| Formula | Space group | Functional | States at the Fermi level [per eV per atom] |
|---|---|---|---|
| V₆Mo₅Sb | Immm | DFT (r2SCAN) | 0.60 |